Calculated properties

| crystal | space group | system | method | remark | principal value of A(²⁵Mg) with the lowest magnitude [MHz] | ²⁵Mg HFC principal component Aii (middle in magnitude) [MHz] | largest-magnitude principal value of the ²⁵Mg hyperfine tensor [MHz] |
|---|---|---|---|---|---|---|---|
| wurtzite AlN | P63mc | Be on Al's site next to Mg on Al's site, charge 0, spin 1, about C1 symmetry, nucleus: Mg with 4 N at 1.99 to 2.21 Å, part of the defect, 3.8 Å from the atom with the most spin | HSE | the isotropic part lacks core polarization | -0.10 | 3.25 | 3.34 |
| hexagonal BN | - | boron antisite on the nitrogen site neighboring magnesium on the boron site, at the measured lattice, charge 0, spin 1/2, about C1 symmetry, nucleus: Mg with 3 N at 1.92 to 2.15 Å, part of the defect, 2.28 Å from the atom with the most spin | HSE | the isotropic part lacks core polarization | -16.5 | -16.6 | -22.1 |